{"compound": "La2RhRuO8 (lanthanum rhodium ruthenium oxide)", "space_group": "P-1", "method": "DFT (r2SCAN)", "formation enthalpy [eV/atom]": -2.09}
{"compound": "silver(II) fluoride", "space_group": "Cmce", "observed": "AgF2 (Pbca): formation enthalpy = -354 kJ/mol (298.15 K)", "method": "r2SCAN+rVV10", "formation enthalpy [eV/atom]": -1.34}
{"compound": "Ag2 Ba1 S2 Si1 Te2", "space_group": "C2", "method": "r2SCAN+rVV10", "formation enthalpy [eV/atom]": -0.82}
{"compound": "BaSr2Zn4 intermetallic", "space_group": "Immm", "method": "DFT (r2SCAN)", "formation enthalpy [eV/atom]": -0.19}